Calculated properties

Task: estimate the r2SCAN ΔSCF on r2SCAN+rVV10 geometries result for a Cl atom (in Cl3Hf; bonded to Hf; one of 2 alike) of the adsorbed product of the step HfCl4 → HfCl3* + Cl* on adsorbate-free Ir (111) facet (surface coverage 0.98 nm⁻²) (remark: not checked against measurements; the product may have lower forms).
Answer: BE(Cl 2p3/2) + Φ(adsorbate-free surface) − BE(Cl 2p3/2, Cl bonded to Hf in HfCl₄ gas) -2.42 eV, initial-state contribution to the Cl 2p3/2 core-level shift relative to Cl bonded to Hf in gas-phase HfCl₄, with the work function of the adsorbate-free surface added -0.42 eV and final-state contribution to the Cl 2p3/2 core-level shift relative to Cl bonded to Hf in gas-phase HfCl₄, with the work function of the adsorbate-free surface added -2.00 eV

Q: What does LAK on r2SCAN geometries give for an In atom (neighbours O at 2.10, 2.10, 2.23, 2.24, 2.40 and 2.44 Å; nearest metal Ga at 3.07 Å; 3.75 Å from the defect) at an O vacancy (charge +1; the missing O was bonded to 1 In and 3 Ga; nearest metals Ga at 1.6 Å, Ga at 1.8 Å, Ga at 2.3 Å, In at 2.4 Å and Ga at 3.2 Å) in amorphous InGaZnO_x (In/Ga/Zn molar ratio 1/3/2) (remark: a learned potential made the glass; this form is never the stable one in HSE06)?
A: The s-orbital spin population in the atom's PAW sphere is 0.002 electrons, the n_p↑ − n_p↓ within the atomic PAW sphere is 0.000 electrons and the d-orbital spin population in the atom's PAW sphere is 0.000 electrons.

Q: What does scalar-relativistic r2SCAN give for a single gas-phase pair of neutral In and Pb atoms (energetically most favorable electronic state identified)?
A: The energy spacing of the two most stable electronic configurations identified at an interatomic distance of 0.4 Å is 0.62 eV, the energy spacing of the two most stable electronic configurations identified at an interatomic distance of 0.45 Å is 0.17 eV, the energy spacing of the two most stable electronic configurations identified at an interatomic distance of 0.5 Å is 0.59 eV, the energy spacing of the two most stable electronic configurations identified at an interatomic distance of 0.6 Å is 0.43 eV, the energy spacing of the two most stable electronic configurations identified at an interatomic distance of 0.7 Å is 0.95 eV and the energy spacing of the two most stable electronic configurations identified at an interatomic distance of 0.8 Å is 0.07 eV.

Q: What does ωB97M-V/C-PCM//B3LYP-D4 give for the Zn-O bond-breaking reaction between H₂SO₄ and Zn(OH)(H₂O)₂-OZn(OH)(H₂O)₂ in water (model cluster for oxides of In, Ga, Zn or Sn, including IGZO and ITO) (microsolvated by 3 additional H2O, c(preassociated etchant) = 1 mol/L, entering ligand first adds to the metal center) (remark: this method missed its lab check; the change with temperature is unreliable; the metal has fewer neighbors than in many solids, so may react far more easily than its film; the metal may hold too few waters; ωB97M-V's barriers on metals are below measured ones; forms with a further bridge, which can be much lower, were left out)?
A: The log10 of the per-bond transition state theory rate in s⁻¹ at 80 °C with 1 M preformed etchant complex is 7.4 and the log10 of the per-bond transition state theory rate in s⁻¹ at 160 °C with 1 M preformed etchant complex is 8.3.

Task: estimate the r2SCAN+rVV10 result for the reaction HfCp(NMe2)3 → C11H22HfN3* + H* (by C-H scission; HfCp(NMe2)3 = (cyclopentadienyl)tris(dimethylamido)hafnium) at a full inhibitor layer of 3-hexyne (bound by hexyne → C6H9* + ½ H2; 3.4 per nm²), less one molecule per cell, on bare (110) face of tungsten (slab cell with a surface area of 1.48 nm²) (remark: not checked against measurements).
Answer: E_TS relative to the separated reactants -0.26 eV, transition-state energy relative to the adsorbed state 1.15 eV, increase in TS energy caused by the inhibitor, relative to the uninhibited surface, each at its best site 2.95 eV and reaction energy from the separated reactants to the adsorbed products -0.84 eV

Q: What does DFT (r2SCAN) give for an O atom (bonded to 2 Ga and 1 Zn; to 1 In, 1 Ga and 1 Zn without the defect; 2.47 Å from the defect) at an O vacancy holding one H (charge -1; as H on metal; the missing O was bonded to 1 In, 1 Ga and 1 Zn; nearest metals Zn at 1.6 Å, In at 2.0 Å, Ga at 2.5 Å, Zn at 3.1 Å and Zn at 3.5 Å) in amorphous InGaZnO₄ quenched at 270 K/ps (remark: such values missed their lab check; a learned potential made the glass; it may ionize in a larger cell; metals trap two of the electrons, and in HSE06 such forms are almost never as stable as charge +1; includes a lasting rearrangement of the glass)?
A: The ¹⁷O quadrupole coupling C_Q (eQV_zz/h) is 5.18 MHz and the η_Q is 0.45.

Task: estimate the rev-vdW-DF2//r2SCAN+rVV10 result for a full inhibitor layer of butanoic acid (bound by nPrCOOH + OH* → C4H7O2* + H2O) on amorphous HfO₂ film surface with an areal OH density of 6.7/nm² (1.19 nm² slab cell, inhibitor loading 5.0 molecules/nm²) (remark: r2SCAN+rVV10 missed its lab check on layers' densities and losses; one patch of a glass that a learned potential made).
Answer: average reaction energy per molecule -0.56 eV and reaction energy of putting back the most weakly held molecule -0.13 eV

Q: What does binary-encounter-Bethe (BEB) theory on Hartree-Fock orbitals with an ωB97M-V threshold give for gaseous NiCp2 (name: bis(cyclopentadienyl)nickel) (remark: not checked against measurements; its ionization threshold is unsure; Hartree-Fock's electronic state may differ from DFT's)?
A: The total ionisation cross section σ_ion for 50 eV electrons is 22.6 Å², the total ionisation cross section σ_ion for 70 eV electrons is 24.1 Å², the total ionisation cross section σ_ion for 100 eV electrons is 23.6 Å², the total ionisation cross section σ_ion for 200 eV electrons is 19.2 Å², the total ionisation cross section σ_ion for 500 eV electrons is 11.6 Å² and the total ionisation cross section σ_ion for 1000 eV electrons is 7.13 Å².

Q: What does r2SCAN+rVV10 give for polar orthorhombic (Pca21) Hf0.5Zr0.5O2 ((011) film at +3% biaxial strain, one quasi-random Hf16Zr16O64 cell, single domain, axis 1 the long one and 3 along the polarization as counted from fluorite)?
A: The clamped-ion e33 is 0.60 C m⁻², the ionic contribution to the piezoelectric coefficient e33 is -2.74 C m⁻² and the elastic constant C33 without internal-strain relaxation is 409 GPa.

Task: estimate the HSE06-D3//r2SCAN+rVV10 result for GaMe2Cl adsorbed on hydroxylated α-Al2O3(0001), with 15.3 bridging OH per nm² (coverage 0.73 per nm², intact) (remark: not checked against measurements; counts from the monomer, though the vapour can be largely dimers).
Answer: adsorption energy (negative if bound) -1.60 eV

Q: What does HISS + transition-state theory with a kT/h prefactor give for a-ZrO₂/a-Al₂O₃ interface with a nearby oxygen vacancy (5.2 Å into the amorphous Al2O3 from interface 1, total charge +1, reaction: H in the O vacancy → the vacancy + H on a nearby anion) (remark: one path at one site in one model; not checked against measurements)?
A: The log10 k_f (k_f in s⁻¹, ZPE-corrected) at 125 °C is -7.6, the log10 k_f (k_f in s⁻¹, ZPE-corrected) at 400 °C is 1.0, the log10 of the reverse-reaction rate per second with zero-point vibrational energy correction, 125 °C is -0.8 and the log10 of the reverse-reaction rate per second with zero-point vibrational energy correction, 400 °C is 5.0.

Task: estimate the r2SCAN+rVV10 result for a 5-layer stack of WS2 in AbA BaB AbA BaB AbA stacking (sites lettered from the bottom, anions in capitals) (remark: not checked against measurements).
Answer: mean electrostatic potential at the atomic positions in layer 5 referenced to that in layer 4 (bottom layer counted first) -6.9 mV and upward e⁻ transfer (layer 4 → layer 5) 0.07 ×10¹² cm⁻²